Formula; System; Method; Remark; Result
the reaction Mo(C2H5)Cl3* → Mo(C2H4)Cl3* + H* on Mo(110); -; harmonic transition-state theory on RPBE//rev-vdW-DF2; -; log10 of the backward rate constant in site⁻¹ s⁻¹ at 300 °C and unit coverages 1.9
amorphous Al2O3 with 7.2 OH per nm²; "reaction MoCl5 → MoCl4* + Cl* at a full inhibitor layer of phenol (bound by phenol + OH* → C6H5O* + H2O; 3.6 per nm²), less one molecule per cell,, 1.11 nm² cell, gas at 10 Pa"; transition-state theory on rev-vdW-DF2//r2SCAN+rVV10; "not checked against measurements; from a constrained structure, not a true saddle; one patch of a glass that a learned potential made; the slab has a lower form; with estimated vibrations"; log10 of the first-order rate constant for reaction of the adsorbed species, in s⁻¹, at 400 °C 1.1
IrH(ads) on IrSi(011) (b < a < c setting) with outermost Si layer; -; rev-vdW-DF2; -; "d_min(Ir–Si), adsorbate Ir to surface Si 2.25 Å; shortest Ir-Ir bond length at the adsorbate/surface interface 2.68 Å; intramolecular Ir–H bond length of the adsorbed species 1.62 Å"
a free-standing (110) film of 4 cation layers cut from anatase (I41/amd) TiO2; bare; r2SCAN+rVV10; not checked against measurements; "average bond distance in metal layer 1 counting inward from the surface (mean of top and bottom) 1.808 Å; average bond distance in metal layer 2 counting inward from the surface (mean of top and bottom) 1.943 Å"
a-WO3 surface (4.1 OH nm⁻²) representing the native oxide of tungsten; reaction O-H* + RuCp2 → O-Ru(C5H5)* + CpH (RuCp2 = bis(cyclopentadienyl)ruthenium), 1.46 nm² surface unit cell, gas-phase pressure of 10 Pa; transition-state theory on r2SCAN+rVV10; "this method missed its lab check on sticking probabilities; an approximate top, which may be no true saddle; one patch of a glass that a learned potential made; with estimated vibrations"; "Arrhenius Ea of the reaction from the adsorbed state at 250 °C 1.07 eV; log10 of the attempt frequency for reaction from the adsorbed state in s⁻¹ at 250 °C 13.1; log10 of the first-order rate constant for reaction of the adsorbed species, in s⁻¹, at 250 °C 2.8; log10 of the rate constant of the reverse reaction in s⁻¹ at 250 °C 12.2; log10 of the reaction probability per surface collision at 250 °C -5.7"
gas-phase reaction LaFCl2 → LaCl2 + F; -; a collision-limit estimate on ωB97M(2)//PBE0-D3(BJ); not checked against measurements; "log10 of the upper-bound first-order rate constant (s⁻¹) in the high-pressure limit at 200 °C -56.3; log10 of the upper-bound first-order rate constant (s⁻¹) in the high-pressure limit at 300 °C -43.6; log10 of the upper-bound first-order rate constant (s⁻¹) in the high-pressure limit at 400 °C -34.7"
3C-gallium(III) phosphide; O replacing P (O_P), total magnetization (μB): 1 for q = 0, 0 for q = -1; r2SCAN + one-dimensional multiphonon theory with HSE06 coupling; "one vibration describes it poorly; from an extrapolated curve; other routes probably dominate; such values missed their lab check badly, and real capture can be far faster"; σp(T = 300 K) for direct multiphonon capture of a hole at a defect of charge -1 7.9e-15 cm²
In-Ga-Zn oxide (amorphous, 3:1:2 metal atomic ratio); Ga atom (bonded to 6 O at 1.94 to 2.15 Å), sample 2, generated by quenching, no defect introduced; r²SCAN; "such values missed their lab check; a learned potential made the glass"; "C_Q(⁷¹Ga) 18.5 MHz; electric-field-gradient (EFG) asymmetry η 0.29"